First-principles data

a Si vacancy with added 3 H near the interface of pseudomorphic Si0.75Ge0.25 on Si(001), 3.4 Å into the Si from interface 1 by r2SCAN meta-GGA (remark: one site in one model; one charge is only metastable; the same calculation in HSE06 missed its lab check) -> transition level above valence band of Si0.75Ge0.25 (+1/0) -0.23 eV
a Si vacancy near the interface of SiO2 on Si0.75Ge0.25(110) strained to Si, 2.6 Å into the Si0.75Ge0.25 from interface 2, at a site bonded to 2 Ge + 2 Si by r2SCAN meta-GGA (remark: one site in one model; includes a wider rearrangement of the stack; the same calculation in HSE06 missed its lab check) -> transition level above valence band of Si0.75Ge0.25 (0/-1) 0.29 eV
Ti_Si–H complex near the interface of HfO2/SiO2 on Si0.75Ge0.25(001) strained to Si, 3.2 Å into the Si0.75Ge0.25 from interface 1, the upper (001) face of Si0.75Ge0.25 against SiO2 by HSE06 hybrid DFT (remark: one site in one model; the passivant doesn't stay bonded at the defect; includes a wider rearrangement of the stack; not checked against measurements) -> transition level above valence band of Si0.75Ge0.25 (+1/0) 0.28 eV, transition level above valence band of Si0.75Ge0.25 (+1/-1) 0.34 eV, transition level above valence band of Si0.75Ge0.25 (0/-1) 0.40 eV